First-principles data

crystal & symmetry & case & theory & remark & result & experiment \\
\hline
TiVW$_2$N$_2$ & #20 & - & DFT (LDA) & doubtful: it includes the strain energy of another functional's geometry & energy relative to the Imm2 order -3.089 meV/atom & - \\
LiInO2 & R-3m & - & DFT-PBEsol & - & formation energy -1.8 eV/atom & - \\
FeB-type TiSi & Pnma & at 20 GPa & DFT-PBE & - & calculated band gap 0.0 eV & TiSi (Pnma) at ambient pressure: band gap 0 eV (metallic, no gap) \\
Pb$_3$Cd$_3$S$_2$Se$_4$ & #99 & (110) plane strained biaxially by -0.8% & DFT-r2SCAN & - & energy relative to the unstrained cell 1.625 meV/atom; mean in-plane stress, positive in tension -1.139 GPa & - \\
KYIn2Bi2 & Pmm2 & at 3 GPa & DFT (LDA) & - & volume 27 Å³/atom & - \\
Sn$_3$GeSSe$_7$ & - & ultrathin sheet, +2% equibiaxial in-plane strain & PBE+D3(BJ) & - & hole mass (harmonic mean over directions) 0.351 m_e & - \\
monoclinic GaAlO3 & C2/m & -3% biaxial strain in the (001) plane, other dimensions held & AM05 & - & hole mass (harmonic mean over directions) 2.442 m_e & - \\
HfNb & #221 & - & DFT-PBE & - & formation energy 0.1 eV/atom & - \\
ordered In$_{0.5}$Al$_{0.5}$N & #123 & - & DFT-PBE & - & volume 11 Å³/atom & - \\
ordered Sn$_{0.4}$Ge$_{0.6}$Se & #12 & (001) plane strained biaxially by +1% & PET-OMAD-S (machine-learned potential) & - & volume 24 Å³/atom & - \\
PbCdS$_2$ & #140 & - & r2SCAN+rVV10 & - & calculated band gap 0.3 eV & - \\
Rb2CdHfSe4 & P-6m2 & -0.75% biaxial strain in the (0001) plane & rev-vdW-DF2 & - & energy relative to the unstrained cell 0.762 meV/atom; mean in-plane stress, positive in tension -0.492 GPa & - \\
Hf$_2$ZrNbO$_8$ & #115 & (001) plane strained biaxially by +1.2% & DFT-PBEsol & - & strain normal to the (001) plane -0.514 % & - \\
TiHfCN & #123 & - & DFT-r2SCAN & - & density of states within about 0.2 eV of the Fermi level 0.295 states/eV per atom; mean Fermi velocity 6.747 10⁵ m/s & - \\
Sn2GeSiO8 & Cmm2 & - & SevenNet-l3i5 (machine-learned potential) & - & volume 11 Å³/atom & - \\
Cd$_3$TeO$_6$ & #14 & (001) plane strained biaxially by -1% & DFT-r2SCAN & - & calculated smallest direct gap 1.305 eV & - \\
PdPt$_3$S$_3$Te & #6 & - & MACE-MPA-0 (machine-learned potential) & without LO-TO splitting & highest zone-center phonon 353 cm-1 & - \\
α-Bi$_2$O$_3$ & - & - & PW91 & - & calculated smallest direct gap 2.560 eV & Bi2O3 (β, tetragonal, P-421c): band gap 2.58 eV \\
TaMoS$_2$Se$_2$ & #156 & - & PBE+D3(BJ) & - & formation energy -0.9 eV/atom & - \\
Ga$_5$NP$_3$As & #44 & - & GFN1-xTB (tight binding) & without LO-TO splitting & highest zone-center phonon 379 cm-1 & - \\
V$_2$PAsS$_6$ & #8 & - & WC & - & magnetic moment 0.4 μB/atom & - \\
CaF$_2$ & #123 & - & DFT-PBE & - & formation energy -3.7 eV/atom & CaF2 (fluorite, Fm-3m): formation enthalpy -1219.6 kJ/mol (298 K) \\
In$_8$Te$_3$Se$_3$S$_2$ & #156 & +3% shear, axes [1$\bar{1}$00] and [0001] & PBE+D3(BJ) & - & energy relative to the unstrained cell 0.781 meV/atom; shear stress 0.258 GPa & - \\
Pt$_5$SSe$_5$Te$_4$ & #156 & (0001) plane strained biaxially by -3% & DFT (LDA) & - & density of states within about 0.4 eV of the Fermi level 0.341 states/eV per atom & - \\